Simulation summary

crystal	symmetry	theory	first-neighbor distance r(Ni–Ni) [angstrom]	first-neighbor distance r(Ni–Rh) [angstrom]	first-neighbor distance r(Ni–Pt) [angstrom]
Ni5Rh5Pt2	C2/m	r²SCAN	2.58	2.58	2.61